Computed values

HSE06 hybrid DFT predicts that Re on Si's site in diamond cubic Si in Fd-3m (charge 0, spin 1/2, about D2d symmetry, nucleus: Si with 3 Si at 2.36 to 2.37 Å and 1 Re at 2.37 Å, 2.37 Å from the atom with the most spin, mean of 4 alike) (remark: a mean over unlike nuclei or directions; the isotropic part lacks core polarization) has an isotropic ²⁹Si hyperfine coupling a of 36.5 MHz and an axial ²⁹Si hyperfine coupling b (A∥ = a + 2b) of 1.29 MHz.